Computed values

Y4Mo4O11 in #55 was studied in r2SCAN+U, where its surface oxygen vacancy formation energy equals 4.79 eV.
Within r2SCAN+U, CrP3O9 in #14 is found to have a surface oxygen vacancy formation energy of 3.38 eV.
Li2NiW2O8 in #2 was studied in r2SCAN+U, where its surface oxygen vacancy formation energy equals 4.65 eV.
MnTaO4 in #2 was studied in r2SCAN+U, where its surface oxygen vacancy formation energy equals 2.05 eV.